Calculated properties

## Ca2IrGe2 (P4/mbm, No. 127)
DFT-r2SCAN results
quadrupole coupling size (Ge): 25.0 MHz
highest NQR line (Ge): 4.04 MHz

## Rb4CuAuP2 (C2/m)
r²SCAN+rVV10 results
quadrupole coupling size (Cu): 52.4 MHz
highest NQR line (Cu): 26.2 MHz
field gradient Vzz (P): 3.30 ×10²¹ V/m²
field gradient's asymmetry (P): 0.11

## BaZnGa (Imm2)
DFT-r2SCAN results
quadrupole coupling size (Ga): 8.84 MHz
highest NQR line (Ga): 4.52 MHz

## VMoSi (P-62m, No. 189)
DFT-r2SCAN results
quadrupole coupling size (Mo): 3.44 MHz
highest NQR line (Mo): 1.03 MHz

## Y3Mg2Ni2 (Cmmm, No. 65)
DFT-r2SCAN results
quadrupole coupling size (Ni): 13.9 MHz
highest NQR line (Ni): 7.20 MHz

## Sr2RuZnN (P4/mmm, No. 123)
DFT-r2SCAN results
quadrupole coupling size (Ru): 221 MHz
highest NQR line (Ru): 66.2 MHz
field gradient Vzz (Zn): -2.78 ×10²¹ V/m²
field gradient's asymmetry (Zn): 0.00
quadrupole coupling size (Zn): 8.19 MHz
highest NQR line (Zn): 2.46 MHz

## SrCuAgSb2 (I-4m2)
r²SCAN+rVV10 results
quadrupole coupling size (Sb): 350 MHz
highest NQR line (Sb): 105 MHz

## SrPdAuGa2 (I-4m2, No. 119)
DFT-r2SCAN results
quadrupole coupling size (Pd): 92.0 MHz
highest NQR line (Pd): 27.6 MHz
field gradient Vzz (Ga): 1.34 ×10²¹ V/m²
field gradient's asymmetry (Ga): 0.85
quadrupole coupling size (Ga): 5.54 MHz
highest NQR line (Ga): 3.08 MHz

## Mg2ZrRh2 (Cmmm, No. 65)
DFT-r2SCAN results
quadrupole coupling size (Zr): 3.25 MHz
highest NQR line (Zr): 0.942 MHz
field gradient Vzz (Rh): -2.99 ×10²¹ V/m²
field gradient's asymmetry (Rh): 0.42

## Co2NbIn (P4/mmm, No. 123)
DFT-r2SCAN results
quadrupole coupling size (Nb): 41.6 MHz
highest NQR line (Nb): 6.93 MHz
field gradient Vzz (In): -11.5 ×10²¹ V/m²
field gradient's asymmetry (In): 0.00
quadrupole coupling size (In): 214 MHz
highest NQR line (In): 35.7 MHz

## CsInP2Se7 (C2, No. 5)
r²SCAN+rVV10 results
quadrupole coupling size (In): 42.9 MHz
highest NQR line (In): 6.61 MHz
field gradient Vzz (P): 2.59 ×10²¹ V/m²
field gradient's asymmetry (P): 0.13

## NiGeTeO6 (P-31c)
r²SCAN+U results
quadrupole coupling size (Ge): 11.3 MHz
highest NQR line (Ge): 1.89 MHz
field gradient Vzz (Te): 4.65 ×10²¹ V/m²
field gradient's asymmetry (Te): 0.00
field gradient Vzz (O): -12.4 ×10²¹ V/m²
field gradient's asymmetry (O): 0.57